First-principles data

Within PBEsol, CsAuF6 (space group R-3m, rhombohedral) is found to have a lowest zone-center optical phonon frequency (negative if imaginary) of -28.15 cm^-1, a one-third of the trace of the high-frequency dielectric tensor of 2.413, a zero-frequency electronic refractive index (directional average) of 1.554 and a birefringence n_∥ − n_⊥ relative to the optic axis of 0.021.

MgCd2Bi2 (space group P-3m1) was studied in WC, where its lowest zone-center optical phonon frequency (negative if imaginary) equals 37.45 cm^-1.

Within HSE06, Al4NP2Bi (space group Pmm2, orthorhombic) is found to have a lowest zone-center optical phonon frequency (negative if imaginary) of 40.17 cm^-1.

Within rVV10, BiTeBr (space group P21/m, monoclinic) is found to have a lowest zone-center optical phonon frequency (negative if imaginary) of 26.77 cm^-1.

Within PBEsol, RhCu2Ga (space group P4/mmm) (+2% uniaxial strain along [110]) is found to have a lowest zone-center optical phonon frequency (negative if imaginary) of 146.0 cm^-1.

HfAgCuIn (space group F-43m, cubic) was studied in LDA, where its lowest zone-center optical phonon frequency (negative if imaginary) equals 124.2 cm^-1.

Cs2GaF5 (space group P4/mmm) was studied in r2SCAN, where its lowest zone-center optical phonon frequency (negative if imaginary) equals 54.58 cm^-1, its one-third of the trace of the high-frequency dielectric tensor equals 2.043, its zero-frequency electronic refractive index (directional average) equals 1.429 and its birefringence n_∥ − n_⊥ relative to the optic axis equals 0.034.

FeGe2 (space group P42/mnm, tetragonal) was studied in PBEsol, where its lowest zone-center optical phonon frequency (negative if imaginary) equals 73.25 cm^-1.

Zr6WPt (space group I4/mmm, tetragonal) (ε = -2.4% along [110], all other strain components zero) was studied in r2SCAN, where its lowest zone-center optical phonon frequency (negative if imaginary) equals 102.0 cm^-1.

alpha-quartz GeO2 (biaxially strained by +3% in the (0001) plane, cell otherwise fixed) was studied in PET-OMAD-S (machine-learned potential), where its lowest zone-center optical phonon frequency (negative if imaginary) equals 108.5 cm^-1.

ordered Cs0.5Rb0.5PbCl3 (space group Pmn21, orthorhombic) was studied in PBEsol, where its lowest zone-center optical phonon frequency (negative if imaginary) equals 21.14 cm^-1, its one-third of the trace of the high-frequency dielectric tensor equals 3.543 and its zero-frequency electronic refractive index (directional average) equals 1.882.

ordered CdS0.2Se0.2Te0.6 (space group R3m, rhombohedral) (under uniaxial strain of -1.6% in the [0001] direction) was studied in HSE06, where its lowest zone-center optical phonon frequency (negative if imaginary) equals 22.25 cm^-1.

Within PBEsol, Mo2WTiSi4 (space group Pmm2, orthorhombic) is found to have a lowest zone-center optical phonon frequency (negative if imaginary) of 48.20 cm^-1.

Within vdW-DF-cx, Li2BaO2 (space group P-3m1, trigonal) is found to have a lowest zone-center optical phonon frequency (negative if imaginary) of 145.8 cm^-1.

Mg2La (space group Fd-3m, cubic) (keeping the Mg2Y lattice) was studied in PBEsol, where its lowest zone-center optical phonon frequency (negative if imaginary) equals 66.43 cm^-1.

Within MACE-MPA-0 (machine-learned potential), Li2CdBr4 (space group P-42m, tetragonal) is found to have a lowest zone-center optical phonon frequency (negative if imaginary) of 44.93 cm^-1.

Within PET-OMAD-S (machine-learned potential), ZrV3C4 (space group Pm-3m, cubic) (keeping the TaV3C4 lattice) is found to have a lowest zone-center optical phonon frequency (negative if imaginary) of 177.2 cm^-1.

BaMgC2O6 (space group R-3, rhombohedral) (keeping the SrMgC2O6 lattice) was studied in PBEsol, where its lowest zone-center optical phonon frequency (negative if imaginary) equals -40.82 cm^-1, its one-third of the trace of the high-frequency dielectric tensor equals 2.919, its zero-frequency electronic refractive index (directional average) equals 1.708 and its birefringence n_∥ − n_⊥ relative to the optic axis equals -0.193. Experiment gives unstrained BaMgC2O6 (norsethite, R32) a refractive index of 1.685 (single crystal, at 589 nm, in the basal plane, natural).

Within r2SCAN+D3(BJ), ordered SiSbTe0.5Se2.5 (space group P1, triclinic) (pressure: 1 GPa) is found to have a lowest zone-center optical phonon frequency (negative if imaginary) of 41.57 cm^-1.

CaZnRuSi2 (space group I-4m2, tetragonal) was studied in MACE-MPA-0 (machine-learned potential), where its lowest zone-center optical phonon frequency (negative if imaginary) equals 123.9 cm^-1.

Within PET-OMAD-S (machine-learned potential), MgLu2HfO6 (space group R-3, rhombohedral) is found to have a lowest zone-center optical phonon frequency (negative if imaginary) of 105.3 cm^-1.

Within vdW-DF2, B2 TiRu ([001]–[110] shear strain: +2.25%) is found to have a lowest zone-center optical phonon frequency (negative if imaginary) of 193.5 cm^-1.

Within HSE06, SrPb2SnO (space group P4/mmm, tetragonal) (keeping the Ba2SrSnO lattice) is found to have a lowest zone-center optical phonon frequency (negative if imaginary) of -176.7 cm^-1.

Li2CdSiSe4 (space group I-4, tetragonal) (under uniaxial strain of -1.6% in the [100] direction) was studied in r2SCAN, where its lowest zone-center optical phonon frequency (negative if imaginary) equals 58.64 cm^-1.